phenacite-type Ge$_{3}$N$_{4}$ (applied [1-100]–[11-20] shear of +1.2%) was studied in HSE06, where its calculated direct band gap equals 3.760 eV.